## Cd3MgNa2Cs2Sb4 (Cm, #8)
GGA-PBEsol results
energy of mixing from CsNaCd2Sb2 and CsNaMg2Sb2 in the P-3m1 structure: 0.399 meV/atom

## CdMgNaCsSb2 (Cm, #8)
SevenNet-0 (machine-learned potential) results
energy of mixing from CsNaCd2Sb2 and CsNaMg2Sb2 in the P-3m1 structure: 10.39 meV/atom